{"formula": "PdSrF6", "sg": "Fm-3m, no. 225", "case": "biaxial ε_∥ = +3%, (001) plane", "xc": "r²SCAN+D3(BJ)", "static ε_r": 4.9}
{"formula": "HgZnSeS", "sg": "Cc", "case": "+2.4% uniaxial strain along [010]", "xc": "DFT-r2SCAN", "lowest optical-branch frequency at the BZ center (negative for an imaginary mode) [cm-1]": 32.53}
{"formula": "Hf2TiSi6", "sg": "C222", "xc": "rMS-RPBEl", "formation energy from the elements [eV atom⁻¹]": -0.46}
{"formula": "NbTiLa2Ge2", "sg": "P-4m2, no. 115", "case": "biaxial ε_∥ = +2%, (001) plane", "xc": "HISS", "lowest optical-branch frequency at the BZ center (negative for an imaginary mode) [cm-1]": 82.50}